First-principles data

Q: What does HSE06 give for CdHgMg4S6 (space group P1) (lattice parameters set to Mg4CdHgSe6 values)?
A: The calculated electronic band gap is 2.63 eV.

Q: What does v2-sregTM give for Mn5Ni (space group Amm2)?
A: The calculated electronic band gap is 0.00 eV.

Q: What does HSE06 give for NpBr3 (neptunium(III) bromide) (space group P63/m)?
A: The calculated electronic band gap is 3.28 eV.

Q: What does MS-B86bl give for Hf3W2C2N3 (space group R3m)?
A: The calculated electronic band gap is 0.00 eV.

Task: estimate the HSE06 result for LaMg2O6Ta (space group R-3) (at p = 2.5 GPa).
Answer: calculated electronic band gap 5.93 eV

Task: estimate the optB88-vdW result for Mo2Te6W (space group C2/m) (biaxially strained by -1.2% in the (001) plane).
Answer: calculated electronic band gap 0.00 eV

Q: What does HSE06 give for Ge2S3Sn2Te (space group Cm)?
A: The calculated electronic band gap is 0.43 eV.

Task: estimate the PBEsol result for AlCr2O6Sc (space group R3).
Answer: calculated electronic band gap 1.48 eV

Q: What does r²SCAN give for VMo3B4 (space group Cmc21) (Cmc21 order with 40% unlike pairs)?
A: The calculated electronic band gap is 0.00 eV.

Q: What does HSE06+D3 give for C13H9BrN2O2Se (space group P21/c)?
A: The calculated electronic band gap is 2.45 eV.

Task: estimate the PBEsol result for CrAu5 (space group Pm).
Answer: calculated electronic band gap 0.00 eV

Task: estimate the PBEsol result for YFe2GeP (space group I4mm) (+2.4% uniaxial strain along [110], other dimensions held).
Answer: calculated electronic band gap 0.00 eV

Q: What does MN12-SX give for BiHgSb (space group C2/m)?
A: The calculated electronic band gap is 0.00 eV.

Task: estimate the HSE06@PBE result for Mo2SSe3 (space group P3m1) (biaxially strained by -3% in the (0001) plane).
Answer: calculated electronic band gap 1.36 eV

Q: What does r²SCAN give for Zr2PdMn3Al2 (space group P3m1) (spins ferromagnetic)?
A: The calculated electronic band gap is 0.00 eV.

Task: estimate the PBEsol result for Al3As2Ga3Sb4 (space group P3m1) (biaxially strained by -0.8% in the (10-10) plane).
Answer: calculated electronic band gap 0.00 eV